Calculated properties

- free pair of neutral neon and antimony atoms, lowest state found, impact parameter b = 0, vs. E_cm: scalar-relativistic ωB97M-V (remark: not checked against measurements) distance of closest approach r_0 at E = 1000 eV 0.500 Å, distance of closest approach r_0 at E = 3000 eV 0.3309 Å
- an isolated pair of neutral Na and Sn atoms, lowest electronic state found, head-on collision, by centre-of-mass energy: scalar-relativistic PBE0 (remark: not checked against measurements) distance of closest approach r_0 at E = 1000 eV 0.510 Å, distance of closest approach r_0 at E = 3000 eV 0.3408 Å
- free pair of neutral oxygen and neon atoms, lowest state found, impact parameter b = 0, vs. E_cm: scalar-relativistic ωB97M-V (remark: not checked against measurements) distance of closest approach r_0 at E = 1000 eV 0.2802 Å, distance of closest approach r_0 at E = 3000 eV 0.1554 Å
- free pair of neutral boron and oxygen atoms, lowest state found, impact parameter b = 0, vs. E_cm: scalar-relativistic CCSD(T) (remark: not checked against measurements) distance of closest approach r_0 at E = 1 eV 0.888 Å, distance of closest approach r_0 at E = 3 eV 0.865 Å, distance of closest approach r_0 at E = 10 eV 0.806 Å, distance of closest approach r_0 at E = 30 eV 0.704 Å, distance of closest approach r_0 at E = 100 eV 0.540 Å, distance of closest approach r_0 at E = 300 eV 0.3496 Å
- free pair of neutral oxygen and germanium atoms, lowest state found, impact parameter b = 0, vs. E_cm: scalar-relativistic PBE0 (remark: not checked against measurements) distance of closest approach r_0 at E = 1000 eV 0.3983 Å, distance of closest approach r_0 at E = 3000 eV 0.2548 Å
- free pair of neutral silver and mercury atoms, lowest state found, impact parameter b = 0, vs. E_cm: scalar-relativistic CCSD(T) (remark: not checked against measurements) distance of closest approach r_0 at E = 1 eV 2.230 Å, distance of closest approach r_0 at E = 3 eV 2.047 Å, distance of closest approach r_0 at E = 10 eV 1.804 Å, distance of closest approach r_0 at E = 30 eV 1.559 Å, distance of closest approach r_0 at E = 100 eV 1.272 Å
- free pair of neutral zinc and krypton atoms, lowest state found, impact parameter b = 0, vs. E_cm: scalar-relativistic PBE0 (remark: not checked against measurements) distance of closest approach r_0 at E = 1 eV 2.426 Å, distance of closest approach r_0 at E = 3 eV 2.026 Å, distance of closest approach r_0 at E = 10 eV 1.642 Å, distance of closest approach r_0 at E = 30 eV 1.341 Å, distance of closest approach r_0 at E = 100 eV 1.041 Å, distance of closest approach r_0 at E = 300 eV 0.811 Å
- free pair of neutral nitrogen and molybdenum atoms, lowest state found, impact parameter b = 0, vs. E_cm: scalar-relativistic MP2 (remark: not checked against measurements) distance of closest approach r_0 at E = 1 eV 1.266 Å, distance of closest approach r_0 at E = 3 eV 1.232 Å, distance of closest approach r_0 at E = 10 eV 1.143 Å, distance of closest approach r_0 at E = 30 eV 1.007 Å, distance of closest approach r_0 at E = 100 eV 0.817 Å, distance of closest approach r_0 at E = 300 eV 0.627 Å
- free pair of neutral carbon and iron atoms, lowest state found, impact parameter b = 0, vs. E_cm: scalar-relativistic LDA (remark: not checked against measurements) distance of closest approach r_0 at E = 1 eV 1.121 Å, distance of closest approach r_0 at E = 3 eV 1.085 Å, distance of closest approach r_0 at E = 10 eV 0.997 Å, distance of closest approach r_0 at E = 30 eV 0.860 Å, distance of closest approach r_0 at E = 100 eV 0.684 Å, distance of closest approach r_0 at E = 300 eV 0.517 Å
- free pair of neutral beryllium and mercury atoms, lowest state found, impact parameter b = 0, vs. E_cm: scalar-relativistic MP2 (remark: not checked against measurements) distance of closest approach r_0 at E = 1000 eV 0.4007 Å, distance of closest approach r_0 at E = 3000 eV 0.2561 Å
- free pair of neutral carbon and copper atoms, lowest state found, impact parameter b = 0, vs. E_cm: scalar-relativistic r2SCAN (remark: not checked against measurements) distance of closest approach r_0 at E = 1 eV 1.309 Å, distance of closest approach r_0 at E = 3 eV 1.243 Å, distance of closest approach r_0 at E = 10 eV 1.104 Å, distance of closest approach r_0 at E = 30 eV 0.920 Å, distance of closest approach r_0 at E = 100 eV 0.702 Å, distance of closest approach r_0 at E = 300 eV 0.528 Å
- free pair of neutral silicon and zirconium atoms, lowest state found, impact parameter b = 0, vs. E_cm: scalar-relativistic LDA (remark: not checked against measurements) distance of closest approach r_0 at E = 1 eV 1.713 Å, distance of closest approach r_0 at E = 3 eV 1.648 Å, distance of closest approach r_0 at E = 10 eV 1.488 Å, distance of closest approach r_0 at E = 30 eV 1.279 Å, distance of closest approach r_0 at E = 100 eV 1.015 Å, distance of closest approach r_0 at E = 300 eV 0.751 Å
- free pair of neutral bromine and zirconium atoms, lowest state found, impact parameter b = 0, vs. E_cm: scalar-relativistic CCSD(T) (remark: not checked against measurements; less sure, as one determinant describes the pair poorly) distance of closest approach r_0 at E = 1 eV 1.872 Å, distance of closest approach r_0 at E = 3 eV 1.805 Å
- free pair of neutral carbon and cadmium atoms, lowest state found, impact parameter b = 0, vs. E_cm: scalar-relativistic r2SCAN (remark: not checked against measurements) distance of closest approach r_0 at E = 1000 eV 0.4174 Å, distance of closest approach r_0 at E = 3000 eV 0.2676 Å
- free pair of neutral oxygen and ruthenium atoms, lowest state found, impact parameter b = 0, vs. E_cm: scalar-relativistic PBE0 (remark: not checked against measurements) distance of closest approach r_0 at E = 1000 eV 0.4427 Å, distance of closest approach r_0 at E = 3000 eV 0.2889 Å
- an isolated pair of neutral H and Cu atoms, lowest electronic state found, head-on collision, by centre-of-mass energy: scalar-relativistic PBE0 (remark: not checked against measurements) distance of closest approach r_0 at E = 1000 eV 0.1584 Å, distance of closest approach r_0 at E = 3000 eV 0.0796 Å